First-principles data

c-silicon, Na-Pt pair (Na(i)–Pt(Si)), charge 0, spin 1/2, about C1 symmetry, nucleus: Si with 4 Si at 2.35 to 2.36 Å, 5.93 Å from the atom with the most spin / HSE06 (remark: the ground state is unsure) / site spin magnetisation (Voronoi-cell integration): 0.028 electrons / s-projected spin magnetization within the atom's PAW sphere: 0.003 electrons / PAW-sphere p spin population of the atom: 0.011 electrons / N_d↑ − N_d↓ in the atom's PAW sphere: 0.001 electrons
α-cristobalite SiO2(101) with a single-silanol surface concentration of 4.9 × 10¹⁴ cm⁻², reaction O-SiH3* + glycol → O-SiH2(OCH2CH2OH)* + H2 (co-reactant's ligand exchange; following O-H* + SiH3(NiPr2) → O-SiH3* + HNiPr2; the grafted Si is bonded to one O of the surface), simulation cell of area 1.63 nm² / HSE06-D3(BJ)//r2SCAN+rVV10 / calculated thin-slab band gap with surface states for the starting surface: 7.51 eV / highest occupied level of the slab relative to the vacuum level before the reaction: -8.85 eV / slab LUMO energy relative to vacuum before the reaction step: -1.34 eV / calculated thin-slab band gap with surface states for the activated complex: 6.08 eV / calculated band gap of the thin slab after the reaction step (surface states included, any gas-phase product removed): 7.46 eV / vacuum-referenced highest occupied level of the reacted slab once any volatile product has desorbed: -8.25 eV